Simulation summary

Zn2Ta2O7 (zinc tantalum oxide) (C2/m, No. 12); r2SCANh; calculated band gap 4.9 eV
Ca4 Co1 La3 Mn7 O24 (R3, No. 146); hybrid DFT (HSE06); volume 11 Å^3/atom
O3 Sb1 Tl1 (R3m, No. 160); hybrid DFT (HSE06); calculated band gap 1.6 eV
OsTeS (P213); r2SCANh; total magnetic moment per atom 0.0 μ_B/atom
PdIn3 (Pnma); DFT (r2SCAN); bulk modulus B_0 77 GPa
PbBi7V8O32 (lead bismuth vanadium oxide) (P1, No. 1); DFT (r2SCAN); total magnetic moment per atom 0.0 μ_B/atom
Li24V8O31(O2) (Cm); DFT (r2SCAN); self-trapped hole (STH) binding energy 1.16 eV; energy of the self-trapped hole level above the valence band maximum 2.37 eV
F1 Na3 O1 (Pnma, No. 62); G₀W₀@r2SCAN; calculated direct QP gap (G₀W₀+SOC) 4.71 eV; calculated difference between the direct and fundamental band gaps (G0W0+SOC) 0.00 eV
Nb3Bi intermetallic (P4/nmm, No. 129), (001) slab; DFT (r2SCAN); adsorption energy of intact H2O (r²SCAN) -0.11 eV
Fe3As2 (iron arsenide) (C2/m, No. 12); DFT (r2SCAN); maximum local moment m_max 2.92 Bohr magnetons; magnetization 0.80 T; abs((N_↑ − N_↓)/(N_↑ + N_↓)) at E_F 11 %; energy change from FM to the most stable non-FM ordering -40 meV per magnetic atom
rhombohedral BaTiO3 (R3m); the study of doping limits (r2SCAN, against HSE06's band edges); p-type doping limit above the VBM 1.04 eV; n-type dopability limit below the conduction-band minimum (CBM) -0.58 eV
Fe6Ga2B (iron gallium boride) (P-62m, No. 189); DFT (r2SCAN); heat of formation -0.1 eV atom⁻¹